Calculated properties

Calculations on the band of the Si-O stretch of OH bonded to Hf and Si (2 modes per cell) at the reacting site after the step O-H* + HfCl4 → O-HfCl3* + HCl on α-quartz SiO2(10-10) with 7.6 vicinal silanols per nm² (1.3 nm² cell) with rev-vdW-DF2 (remark: not checked against measurements; the product may have lower forms) yield a surface-normal component of the infrared intensity per cell of 45 km/mol.

Calculations on the band of the symmetric Si-H stretch of SiH3 bonded to Si (2 modes per cell) at the reacting site after the step Si2H6(g) → SiH3* + SiH3* (at the two atoms of one dimer (bare Si and bare Si)) on otherwise H-covered Si0.75Ge0.25(001)-2×1 (2.4 nm² cell) with rev-vdW-DF2 (remark: not checked against measurements; the product may have lower forms) yield a surface-normal component of the infrared intensity per cell of 35 km/mol.